DFT results

(10-10) RhRu5 surface (R32, rhombohedral), d_slab = 8.1 Å
functional: r²SCAN+D3(BJ)
remark: doubtful: it includes the strain energy of another functional's geometry
surface energy γ: 4.0 J m-2

(110) Ni5Pt4Mn surface (P4/m, tetragonal), d_slab = 8.4 Å
functional: r2SCAN meta-GGA
surface energy γ: 2.5 J m-2